Compound, Case, Functional, Remark, Result
a-HfO2 with an OH site density of 6.7 sites/nm², "trimethylindium adsorbed on a full inhibitor layer of aniline (bound by aniline + OH* → C6H6N* + H2O; 4.2 per nm²), surface cell area 1.19 nm²", transition-state theory on rev-vdW-DF2//r2SCAN+rVV10, not checked against measurements; one patch of a glass that a learned potential made; with estimated vibrations, "kB T² d ln k_des/dT for molecular desorption at 250 °C 0.42 eV; log10[k_des,mol (s⁻¹)] at 150 °C 11.3; log10[k_des,mol (s⁻¹)] at 250 °C 12.3; log10[k_des,mol (s⁻¹)] at 350 °C 12.9"
clean (100)-oriented TiN surface, "Mo(CO)6 adsorbed on a full inhibitor layer of aniline (bound by aniline → C6H6N* + ½ H2; 4.5 per nm²), less one molecule per cell,, surface cell area 1.78 nm²", r2SCAN+rVV10, its electronic state is in doubt, "shortest distance from the molecule's O to an inhibitor's H 2.46 Å; Δz of the precursor's Mo from the undisturbed layer's top heavy atom, positive above it 1.8 Å; Bader charge of the adsorbate -0.05 e"